First-principles data

r²SCAN gives Sc2Co3Ni (No. 166) a site magnetic moment (max.) of 1.56 μB, a μ_0M_s of 0.45 T, an unsigned degree of spin polarisation at E_F of 22 % and a ferromagnetic stabilization energy relative to the lowest competing magnetic order of 22 meV per magnetic atom.
r²SCAN gives Zr2TcFe (No. 225) (remark: the magnetic order is undecided) a site magnetic moment (max.) of 2.14 μB, a μ_0M_s of 0.00 T, an unsigned degree of spin polarisation at E_F of 0.0 % and a ferromagnetic stabilization energy relative to the lowest competing magnetic order of -3 meV per magnetic atom.